With DFT (LDA), we obtain for the (110) surface of rock-salt ZrC in Fm-3m (10.0 Å film) a density of states within about 0.2 eV of the Fermi level of 0.339 states/eV per atom.
With vdW-DF-cx, we obtain for monoclinic Ni3Sn2Sb2 in No. 12 a density of states within about 0.2 eV of the Fermi level of 0.404 states/eV per atom.
With WC, we obtain for trigonal Ge3Sn in No. 156 a density of states within about 0.2 eV of the Fermi level of 0.070 states/eV per atom.
With DFT-PBE, we obtain for cubic La4AlFe3O12 in No. 229 (remark: doubtful: the cell and its end members may not have kept one structure) an energy of mixing from LaAlO3 and LaFeO3 in the Pm-3m structure of 25.39 meV/atom.
With DFT-PBE, we obtain for neutral gallium on the selenium site in a sheet of Ga2TeSe (36-atom cell) a height between the outermost atoms of 4.978 Å, a mean outward shift of the defect site's first shell of neighbours of 0.114 Å and a largest shift of a host atom of 0.164 Å.
Calculations on a neutral Zn vacancy (next to 4 Te) in Zn5SSe2Te2 in Cm (30-atom cell) with DFT-PBEsol yield a mean outward shift of the defect site's first shell of neighbours of -0.267 Å and a largest shift of a host atom of 0.285 Å.
With MACE-MPA-0 (machine-learned potential), we obtain for the (100) surface of YNi2B2C in I4/mmm (3.5 Å film) a surface energy of 1.93 J/m².
Calculations on trigonal MoWS2Te2 in No. 156 with PBE+D3(BJ) yield a lattice constant a of 3.318 Å and a lattice constant c of 25.78 Å.
Calculations on tetragonal GeS2 in No. 137 with PBEsol+D3 yield a hole mass (harmonic mean over directions) of 1.163 m_e.
With LAK, we obtain for rhombohedral GdY2Fe9 in No. 160 a net magnetic moment of 2.23 μB per atom.
With DFT-r2SCAN, we obtain for a (11-20)-oriented trigonal Tl2TiF6 surface in No. 164 (5.9 Å film) an electron affinity of 3.66 eV.
Calculations on the (001) surface of WMo in Imma (4.5 Å film) with DFT-PBEsol yield a work function of 4.63 eV.